Simulation summary

| Crystal | Space group | Case | Theory | Result |
|---|---|---|---|---|
| Mg3Nb15Sn2 | P-4m2 | (100) surface | r²SCAN | surface energy 1.99 J/m2 |
| AgFeSeO4 | No. 74 | - | r2SCAN+U+rVV10 | largest atomic moment 3.92 μB; magnetisation 0.00 T; lead of parallel spins over the best other order -25 meV per magnetic atom |
| Al6Ta2WO9 | No. 150 | - | r²SCAN | formation energy -2.73 eV/atom |
| BiAsS3 | No. 14 | - | r2SCAN+rVV10 | formation energy -0.31 eV/atom |